Simulation summary

A complex of a vacant oxygen site and silicon replacing yttrium in C-type yttrium oxide (charge +3, on the Y site with 6 O at 2.25 to 2.33 Å, atom: Y with 5 O at 2.13 to 2.49 Å, 2.4 Å from the defect) was studied in r²SCAN, where its Bader charge of Y (ground state) equals 2.17 e and its change in the Bader charge of Y (from the perfect crystal) equals -0.04 e.